We ran HSE06+SOC on CB electrons in F<sub>6</sub>MgSn<sub>2</sub> (space group P2<sub>1</sub>/c) and found that its absolute Seebeck coefficient S(T = 300 K) at doping level N = 1e+18 cm⁻³ is -556 uV/K, its absolute Seebeck coefficient S(T = 300 K) at doping level N = 1e+19 cm⁻³ is -360 uV/K, its absolute Seebeck coefficient S(T = 300 K) at doping level N = 1e+20 cm⁻³ is -182 uV/K and its absolute Seebeck coefficient S(T = 300 K) at doping level N = 1e+21 cm⁻³ is -57 uV/K.

We ran HSE06+SOC on electrons in SrSnOTe (space group Pnma) and found that its absolute Seebeck coefficient S(T = 300 K) at doping level N = 1e+18 cm⁻³ is -582 uV/K, its absolute Seebeck coefficient S(T = 300 K) at doping level N = 1e+19 cm⁻³ is -384 uV/K, its absolute Seebeck coefficient S(T = 300 K) at doping level N = 1e+20 cm⁻³ is -196 uV/K and its absolute Seebeck coefficient S(T = 300 K) at doping level N = 1e+21 cm⁻³ is -61 uV/K.